First-principles data

| crystal | space group | functional | total magnetic moment per atom [μ_B/atom] |
|---|---|---|---|
| PbCu$_{16}$Be$_7$Ge$_8$Te$_{32}$ | P1 | HSEsol | 0.00 |